DFT results

- Zn4ZrP2As2 in P4/mmm: PET-MAD-S 1.6 (machine-learned potential) formation energy -0.40 eV atom⁻¹
- LaLuTa2O8 in P2: BLYP formation energy -3.52 eV atom⁻¹